DFT results

Ga2In3P2Sb3 (R3m, no. 160), under uniaxial strain of +1% in the [0001] direction by r²SCAN => average volume per atom 29.1 Å^3/atom
B2NP (P-4m2, no. 115), under uniaxial strain of -2% in the [001] direction by r2SCAN+D4 => average volume per atom 8.5 Å^3/atom